Task: estimate the SevenNet-0 (machine-learned potential) result for pyrochlore Sc₂Si₂O₇ (Fd-3m, cubic).
Answer: longitudinal acoustic velocity (polycrystalline average) 10.17 km s⁻¹, aggregate shear-wave velocity VS 5.818 km s⁻¹ and Debye temperature ΘD from the average sound velocity 913.4 K

Task: estimate the DFT-LDA result for Y₅SbBi₄ (Immm, orthorhombic) (remark: doubtful: it includes the strain energy of another functional's geometry).
Answer: formation enthalpy -1.1 eV per atom

Task: estimate the MACE-MPA-0 (machine-learned potential) result for Sr4MgZn3 (I4/mmm).
Answer: volume per atom 32 Å^3/atom

Q: What does r2SCAN meta-GGA give for the (11-20) surface plane of BaMg₂Ag₄Zn (R-3m, rhombohedral) (9.2 Å thin film)?
A: The average nearest-neighbor distance is 2.791 angstrom, the film thickness (nucleus to nucleus) is 7.433 angstrom and the closest atom–atom distance is 2.565 angstrom.

Q: What does r2SCAN+D3(BJ) give for Pt₃Pd₃S₁₁Cl (Cm, monoclinic) (close dopant pair)?
A: The pair binding energy (negative = bound) is 0.148 eV.

Task: estimate the DFT (PBEsol) result for a Pb dopant on an In site (PbIn) (site 2 of 2) in In₂Al₂BAs₅ (R3m, rhombohedral) (1 out of 8).
Answer: calculated ε(lowest unoccupied) − ε(highest occupied) 0.000 eV

Task: estimate the MS-PBEl result for a neutral vacant Se site (VSe) (site 2 of 2) in Sc₄SiSe₃ (I4/mmm, tetragonal) (pure-element reservoirs, 32-atom supercell) (remark: doubtful: it includes the strain energy of another functional's geometry).
Answer: E_f 3.8 eV

Q: What does LAK give for a Cr dopant on a W site (Cr_W) in TiV₄W (F-43m, cubic) (1 out of 4) (remark: doubtful: it includes the strain energy of another functional's geometry)?
A: The energy of substitution is 1.7 eV.

Task: estimate the HLE16 result for LaPbSbO₆ (P312, trigonal) (remark: doubtful).
Answer: hole effective mass mh* harmonically averaged over directions 3.970 m0

Task: estimate the HSE06 hybrid DFT result for a neutral vacant In site (VIn) in InGaP₂ (R-3m, rhombohedral) (pure-element reservoirs, 32-atom supercell) (remark: doubtful: it includes the strain energy of another functional's geometry).
Answer: E_f 2.8 eV

Task: estimate the r2SCAN+D3(BJ) result for In₈Te₃Se₄S (Pm, monoclinic).
Answer: unit-cell parameter a 7.106 angstrom, cell length b 4.124 angstrom and length of lattice vector c 17.32 angstrom

Q: What does r2SCAN meta-GGA give for W substituting for Ta in TiTa2B4 (Immm) (1 in 10)?
A: The density of states within about 0.4 eV of the Fermi energy is 0.206 states/eV per atom.

Task: estimate the r2SCAN meta-GGA result for Ta₂WGe₆ (C222, orthorhombic).
Answer: density of states within about 0.4 eV of the Fermi energy 0.295 states/eV per atom

Task: estimate the HSE06+D3 result for Al3GaTe10 (P1).
Answer: calculated band gap 1.2 eV

Task: estimate the HSE06 hybrid DFT result for the (010) surface of TaNb3C2 (Pmn21) (10.9 Å film).
Answer: calculated band gap 0.0 eV

Task: estimate the r2SCAN meta-GGA result for the (110) surface plane of PdCrO₄ (I4₁md, tetragonal) (8.9 Å thin film).
Answer: net magnetic moment μ 0.2 Bohr magnetons per atom

Q: What does HSEsol give for neutral antisite Sr on the Ba sublattice (SrBa) in Ba₂SrNBi (P4/mmm, tetragonal) (supercell of 30 atoms)?
A: The calculated ε(lowest unoccupied) − ε(highest occupied) is 0.237 eV.

Q: What does r2SCAN meta-GGA give for an Au dopant on a Hg site (AuHg) (7-fold site) in CsHg (P-1, triclinic) (1 out of 16)?
A: The energy of substitution is -0.2 eV.

Q: What does HSE06 hybrid DFT give for the (001) surface plane of Ag₄Al₅ (P-1, triclinic) (13.5 Å thin film)?
A: The calculated band gap is 0.0 eV.

Q: What does DFT-LDA give for a nanosheet of V₂S (P4/nmm, tetragonal) (2-layer-thick film)?
A: The work function φ is 4.6 eV.

Task: estimate the r2SCAN meta-GGA result for a P dopant on a S site (PS) in Cs₄SSe (R-3m, rhombohedral) (1 out of 4).
Answer: net spin magnetisation per cell 1 μ_B

Q: What does r2SCAN+SOC give for Ir₄Mg₃Si (Fmmm, orthorhombic)?
A: The density of states within about 0.4 eV of the Fermi energy is 0.405 states/eV per atom.

Q: What does HSE06 hybrid DFT give for the (100) surface plane of Pd₃Cu₇ (C2/m, monoclinic) (6.4 Å thin film) (remark: doubtful: it includes the strain energy of another functional's geometry)?
A: The surface energy is 1.5 J/m^2.

Task: estimate the DFT (PBEsol) result for Ag4Au4Sn (Imm2).
Answer: density of states within about 0.4 eV of the Fermi energy 0.288 states/eV per atom, largest normal-mode wavenumber at the simulation cell's Brillouin-zone center 143.9 cm^-1 and enthalpy of mixing ΔH_mix from the I4/mmm end members Au₈Sn and Ag₈Sn -43.59 meV/atom

Task: estimate the DFT (PBEsol) result for a neutral vacant O site (Va_O) (site 1 of 5) in ZnTe₂V₂O₁₀ (P-1, triclinic) (supercell of 30 atoms).
Answer: net spin magnetisation per cell 2 μ_B

Q: What does HSE06 hybrid DFT give for K₂SrCd₂O₄ (C2/m, monoclinic)?
A: The calculated largest Eg near the Fermi energy is 2.732 eV and the calculated ε(lowest unoccupied) − ε(highest occupied) is 2.732 eV.

Task: estimate the r2SCAN meta-GGA result for the (100) surface plane of Na₂TlPS₄ (I-42m, tetragonal) (7.0 Å thin film).
Answer: valence band maximum below the vacuum level 6.0 eV

Task: estimate the HSE06 hybrid DFT result for the (001) surface of Hf2CoN2 (I4/mmm) (17.4 Å film) (remark: doubtful: it includes the strain energy of another functional's geometry).
Answer: surface energy 1.5 J/m^2

Task: estimate the WC result for a neutral vacant Cu site (VCu) (next to 3 Al, 6 Cu and 3 Pt) in PtCu₃Al (R3m, rhombohedral) (supercell of 35 atoms).
Answer: density of states within about 0.4 eV of the Fermi energy 0.396 states/eV per atom

Q: What does DFT (PBEsol) give for Zr₂PdGa (P4/mmm, tetragonal)?
A: The density of states within about 0.2 eV of the Fermi energy is 0.656 states/eV per atom.

Q: What does r2SCAN meta-GGA give for a Si dopant on an Al site (SiAl) in MnAl (Pm-3m, cubic) (1 out of 16)?
A: The unit-cell parameter a is 3.020 angstrom, the average nearest-neighbor distance at the 8-coordinate dopant site is 2.559 angstrom and the ΔV/V (per-atom volumes) is -1.011 %.

Task: estimate the DFT (PBEsol) result for the (001) surface plane of NiSb₂ (Pa-3, cubic) (12.4 Å thin film).
Answer: surface energy 0.7 J/m^2